Calculated properties

hybrid DFT (HSE06) predicts that CrRh7 in Fm-3m has a density of states N(E) averaged over approximately E_F ± 0.4 eV of 0.757 states/eV per atom, a spin polarization near the Fermi level of 11.37 % and a largest atomic spin magnetic moment of 3.365 Bohr magnetons.

DFT-PBEsol predicts that Hf3W3C4Si2 in P3m1 has a bulk modulus B_0 of 238 GPa.

r2SCAN+SOC gives substitutional Au on the Pt site (AuPt) in BaMgPt2Zn in I-4m2 (1 in 10) (remark: doubtful: it includes the strain energy of another functional's geometry) a ΔE_sub of 0.27 eV.

optB88-vdW gives Cu3Au-type TiIr3 a density of states N(E) averaged over approximately E_F ± 0.4 eV of 0.736 states/eV per atom.

DFT (LDA) predicts that the (110) surface plane of Mo3Cr in P4/mmm (6.5 Å film) (remark: doubtful: it includes the strain energy of another functional's geometry) has a surface energy γ of 3.27 J/m2.

DFT-PBEsol gives the (11-20) surface plane of InGaZnO4 in R3m (5.0 Å film) (remark: doubtful: the cells may differ in a second way, such as a distortion that only some of them made, so their differences needn't come from the stated change) a surface energy γ of 1.23 J/m2.

DFT-PBEsol gives the (101) surface plane of Rh2In2Sn in P4/mbm (11.4 Å film) a surface energy γ of 1.26 J/m2.

DFT-PBEsol predicts that the (10-10) surface plane of Co7Ni2 in P-31m (11.0 Å film) has a density of states N(E) averaged over approximately E_F ± 0.2 eV of 1.132 states/eV per atom, a spin polarization near the Fermi level of -70.04 % and a largest atomic spin magnetic moment of 1.881 Bohr magnetons.

DFT-PBEsol predicts that the (100) surface plane of Pd5In2Ge in Pbam (5.6 Å film) has a work function Φ of 4.59 eV.

DFT-PBEsol predicts that NaTbS2 in R-3m has a lattice constant a of 3.953 Å and a lattice parameter c of 19.71 Å. As measured, it has a = 3.989, c = 19.87 Å (α-NaFeO2 type, X-ray diffraction).

hybrid DFT (HSE06) predicts that a neutral B interstitial defect (B_i) in RuIr3 in Pm-3m (32-atom cell, Ru-rich) (remark: doubtful: it includes the strain energy of another functional's geometry) has a formation energy of 0.41 eV.

HSEsol predicts that substitutional In on the Au site (InAu) in AuAg3 in I4/mmm (1 in 8) has a density of states N(E) averaged over approximately E_F ± 0.4 eV of 0.229 states/eV per atom.

BEEF-vdW predicts that a neutral Cr vacancy in CrNi7 in Fm-3m (32-atom cell) has a density of states N(E) averaged over approximately E_F ± 0.4 eV of 1.459 states/eV per atom, a spin polarization near the Fermi level of -23.69 %, a net μ_spin per cell of 19.28 Bohr magnetons and a largest atomic spin magnetic moment of 1.938 Bohr magnetons.

DFT-PBEsol predicts that Gd substituting for In in chalcopyrite CuInSe2 in I-42d (1 in 8) has a net μ_spin per cell of 7.022 Bohr magnetons and a largest atomic spin magnetic moment of 6.780 Bohr magnetons.

MS0 predicts that a neutral Se vacancy defect (VSe) (site 2 of 3) in WMo3Se6Te2 in Imm2 (24-atom cell, from the pure elements) (remark: doubtful: it includes the strain energy of another functional's geometry) has a formation energy of 3.12 eV.

SevenNet-0 (machine-learned potential) predicts that a neutral Y-on-Al antisite in CaY2AlO in P4/mmm (30-atom cell, from the pure elements) has a formation energy of 1.89 eV.

DFT (r2SCAN) gives a neutral C interstitial in Hf2InC MAX phase in P63/mmc (32-atom cell) a greatest distance moved by any host atom of 0.207 Å.

r2SCAN+SOC predicts that Sn substituting for Ga (site 2 of 3) in Zr2RuGa8 in P4/mmm (1 in 32) (remark: doubtful: it includes the strain energy of another functional's geometry) has a ΔE_sub of 0.79 eV.

PET-OMat-S (machine-learned potential) gives Mg2HgZnSeS3 in Cm an average volume per atom of 24.1 Å^3/atom.

DFT-PBEsol gives a neutral Te vacancy defect (VTe) in AgInTe2 in P-4m2 (32-atom cell, from the pure elements) a formation energy of 1.94 eV.

hybrid DFT (HSE06) gives a neutral C interstitial defect (C_i) in Zr8NO3 in C2/m (36-atom cell) a density of states N(E) averaged over approximately E_F ± 0.4 eV of 0.286 states/eV per atom.

DFT-PBEsol predicts that the (100) surface of BaMgAsH in P4/nmm (11.0 Å film) has a surface energy γ of 0.81 J/m2.

DFT-PBEsol predicts that the (100) surface plane of LaRuNiGa2 in P4/nmm (4.3 Å film) has a surface energy γ of 1.18 J/m2.

DFT-PBEsol gives substitutional vanadium on the Mn site in MoMnInC in P-3m1 (1 in 8) a density of states N(E) averaged over approximately E_F ± 0.4 eV of 0.613 states/eV per atom, a spin polarization near the Fermi level of -11.91 %, a net μ_spin per cell of 14.47 Bohr magnetons and a largest atomic spin magnetic moment of 2.020 Bohr magnetons.